Calculated properties

| compound | symmetry | system | method | result |
|---|---|---|---|---|
| C4 Si3 W1 | Amm2 | -3% isotropic strain within the (001) plane | LDA | near-Fermi-level density of states (DOS, window half-width ≈ 0.2 eV) 0.247 states/eV per atom |
| ordered HfSi0.5Ge0.5 | Amm2 | at the lattice parameters of Ti2SiGe | r²SCAN | near-Fermi-level density of states (DOS, window half-width ≈ 0.2 eV) 0.202 states/eV per atom; isotropically averaged Drude plasma energy 3.793 eV; direction-averaged resistivity scaling figure of merit (ρ0λ) 24.95 10⁻¹⁶ Ω m² |
| Ga1 Ni1 Pt2 | P4/mmm | shear strain of +4.5% between the [001] and [100] directions | PBEsol | near-Fermi-level density of states (DOS, window half-width ≈ 0.2 eV) 0.849 states/eV per atom; average Fermi velocity 2.846 10⁵ m/s; spin polarisation of the electronic states near the Fermi level -7.96 %; maximum atom-resolved spin moment 0.272 μ_B; E_strain 9.024 meV/atom; shear stress 4.586 GPa |
| Al1 B4 Mo1 | P6/mmm | - | MS-PBEl | near-Fermi-level density of states (DOS, window half-width ≈ 0.2 eV) 0.382 states/eV per atom |
| Pt1 Sn1 | P6_3/mmc | at the lattice parameters of TiSn | HSE06 | near-Fermi-level density of states (DOS, window half-width ≈ 0.2 eV) 0.287 states/eV per atom; average Fermi velocity 10.01 10⁵ m/s |
| In3 Sc1 | I4/mmm | - | mBEEF | near-Fermi-level density of states (DOS, window half-width ≈ 0.2 eV) 0.520 states/eV per atom; average Fermi velocity 7.335 10⁵ m/s |
| Ba1 Pd1 Zn2 | R-3m | at the lattice parameters of BaCuZn2 | OFR2 | near-Fermi-level density of states (DOS, window half-width ≈ 0.2 eV) 0.646 states/eV per atom; average Fermi velocity 4.646 10⁵ m/s |
| Zr2SSeTe2 | P3m1 | +1% uniaxial strain along [11-20], other dimensions held | vdW-DF-cx | near-Fermi-level density of states (DOS, window half-width ≈ 0.2 eV) 0.207 states/eV per atom |